compound  space group  system  theory  remark  result
InF3 (01-12) surface  -  reaction In* + 3 F* + 2 pyridine(g) → In vacancy + InF3(py)2(g) (py = pyridine) at a top In atom (originally bonded to 6 F), 1.17 nm² cell  HSE06-D3(BJ)//r2SCAN+rVV10  not checked against measurements  overall reaction energy per atom removed 2.17 eV
β-Si3N4(0001) surface with 6.0 NH2 and 6.0 NH groups per nm²  -  etch step (*N)2(*NH)Si(NH2) + HF(g) → (*N)2(*NH)SiF + NH3(g) (HF replacing NH2), 1.50 nm² cell  r2SCAN+rVV10  not checked against measurements  adsorption energy before reaction (negative if bound) -0.80 eV; reaction energy (from the separated reactants to the separated products) -1.04 eV; reaction energy (from the separated reactants to the adsorbed products, before desorption) -1.35 eV; desorption energy of the gaseous product 0.31 eV
interstitial O in amorphous InGaZnO4  -  at a site where it rests at charge 0 as a peroxide ion, with O bonded to Ga at 2.04 Å, Zn at 2.16 Å, In at 2.27 Å, and O bonded to Ga at 2.06 Å, Ga at 2.15 Å, In at 2.42 Å, Fermi level at the conduction band minimum, against ½O2  HSE06 (relaxed in HSE06)  a learned potential made the glass; not checked against measurements, and a related check on crystals missed; one site in one model  formation energy (charge 0) 0.80 eV; formation energy (charge -1) 0.25 eV; formation energy (charge -2) -0.84 eV
aqueous cleavage of the Ge-Si bond of Ge(OSiH3)3-SiH3 (a cluster model of SiGe under its native oxide) by water  -  3 further explicit waters, in pure water, an alternative to the lowest path found, associative path  r2SCAN-D4/SMD//B3LYP-D4  this method missed its lab check; ωB97M-V's barriers for Ge and SiGe are far above those from measured etch rates  Gibbs energy barrier at 25 °C (largest rise from the reactants or any minimum reached first) 175.3 kJ/mol
Mo  Im-3m  unsupported 1.1-nm-thick nanosheet with (100) faces, made, 7 atomic layers, with 10.1 N atoms/nm² adsorbed in an ordered layer on the top face, 300 K, current along [011]  PBEsol on rescaled r2SCAN geometries  not checked against measurements; for the clean film: functionals differ widely on its moments  ratio to the clean film's ballistic conductance (along the same crystal direction) 0.764
gaseous InH2(NCO)  -  -  PBE0-D3(BJ)  -  In-H distance (centre to ligand) 1.702 Å; In-N distance (centre to ligand) 2.048 Å; intrinsic atomic orbital charge on the central In 0.85 e; Bader charge on the central In 1.32 e
gaseous RuMeF  -  name: fluoro(methyl)ruthenium  ωB97M-V without VV10//ωB97X-D3(BJ)  -  dipole moment 2.15 D
fcc Cu(111) / Mo-terminated W5Si3-type Mo5Si3(110) junction  -  listed from the bottom up, matched at 12:2 surface cells, strained by up to 1.9%, close-packed rows parallel  LAK + Landauer transport  the same calculation in r2SCAN missed its lab check on sharp joins of pure metals; an idealized interface  specific resistance 2.19 fΩ m²; mean electron reflection probability (incident from the lower Cu) 75.8 %; mean electron reflection probability (incident from the upper Mo5Si3) 42.6 %; Landauer conductance per area 0.2701 ×10¹⁵ S/m²
clean (0001) surface of ruthenium  -  reaction SiMe3(NHSiMe3) → SiMe3* + NHSiMe3* (SiMe3(NHSiMe3) = hexamethyldisilazane), 1.01 nm² cell, gas at 10 Pa  transition-state theory on rev-vdW-DF2//r2SCAN+rVV10  this method missed its lab check on sticking probabilities; crowded by its periodic images; from a constrained structure, not a true saddle; the product can fall back, so it assumes a further step that takes 1 s; with estimated vibrations  log10 of the net rate per site in s⁻¹, ignoring competing reactions (150 °C) 2.8; log10 of the net rate per site in s⁻¹, ignoring competing reactions (250 °C) 0.9; log10 of the net rate per site in s⁻¹, ignoring competing reactions (350 °C) -1.6; log10 of the net rate per site in s⁻¹, ignoring competing reactions (450 °C) -3.4
reaction TiCpCl3* → TiCl3* + (Cp)* on Al-terminated Al3Ti(110)  -  -  harmonic transition-state theory on rev-vdW-DF2  this method missed its lab check on barriers; only an estimate, as no saddle converged  log10 of the forward rate constant in s⁻¹ (200 °C) 6.2; log10 of the forward rate constant in s⁻¹ (300 °C) 7.2; log10 of the forward rate constant in s⁻¹ (400 °C) 7.9; log10 of the backward rate constant in s⁻¹ (300 °C, per site at unit coverages) 3.8; log10 of the reaction probability per collision from the gas (300 °C) -1.9
perovskite NdGaO3  -  stress-free, space group Pnma, pseudocubic axes a ≤ b ≤ c  r2SCAN+rVV10  not checked against measurements  mean bond angle at the anions that join octahedra 154.1 degrees; largest deviation of a cell angle from 90° 0.8 degrees
the gas-phase reaction NiBr2 + NH3 → NiBr(NH2) + HBr  -  -  PBE0-D3(BJ)  not checked against measurements  reaction enthalpy at 298 K 96.7 kJ/mol; reaction entropy at 298 K and 1 bar 16 J/(mol K)